First-principles data

orthorhombic SrPtSn (No. 62) | DFT-r2SCAN | crystallographic density Dx: 9.11 g/cm^3 | ΔE vs. competing phases: -36 meV per atom | cohesive energy (E_coh): 4.49 eV atom⁻¹ | density of states at the Fermi level: 0.38 per eV per atom
(1 0 0)-oriented monoclinic Pd4AuB surface (No. 15) | RPA, on RPBE's structures | adsorption energy of CO in the random phase approximation: -0.99 eV
HgIn2Se3 (C2/m), (001) surface | r²SCAN+rVV10 | VBM depth below vacuum: 5.72 eV
(1 0 1)-oriented orthorhombic YPd surface (No. 63) | DFT-r2SCAN | E_surf: 1.16 J/m2
(1 3 0)-oriented orthorhombic Bi3SnS6 surface (No. 36) | r²SCAN+rVV10 | E_surf: 0.38 J/m2
tetragonal SrLa2Sc2O7 (No. 139) | QSGW | QSGW direct band gap: 6.77 eV
Ca7Ir16VO48 (P1), (110) surface | DFT-r2SCAN | E_surf: 0.95 J/m2
hexagonal LuRhSn (No. 189) | DFT-r2SCAN | volume: 20.0 Å3/atom
orthorhombic YMoB4 (No. 55) | DFT-HSE06 | calculated minimum direct energy gap: 0.64 eV | calculated SOC-corrected band gap: 0.52 eV [experiment: band gap = 0.28 eV (resistivity vs temperature)]
tetragonal Ag8BiMg16Ga7Te32 (No. 121) | HSEsol | formation energy: -0.66 eV atom⁻¹
Mg3TiIn8Sn4As16 (I-4m2) | r²SCAN+rVV10 | crystallographic density Dx: 5.08 g/cm^3 | ΔE vs. competing phases: 53 meV per atom | cohesive energy (E_coh): 3.30 eV atom⁻¹
cubic CoPt3Si8 (No. 221) | DFT (LDA) | formation energy: -0.55 eV atom⁻¹
monoclinic LiPbI3 (No. 11) | G0W0 with spin-orbit coupling | calculated electronic band gap: 3.38 eV
Zr5BN4 (I4/m) | DFT-r2SCAN (remark: 94% if the elements aren't told apart) | Wulff area fraction of the main facet family: 60.7 %
trigonal LiZr3Te6 (No. 164) | r²SCAN+D4 | shear modulus μ: 22 GPa | E-modulus: 52 GPa
monoclinic NiRhP6 (No. 12) | DFT-r2SCAN | crystallographic density Dx: 4.64 g/cm^3 | ΔE vs. competing phases: 27 meV per atom | cohesive energy (E_coh): 4.27 eV atom⁻¹ | density of states at the Fermi level: 0.39 per eV per atom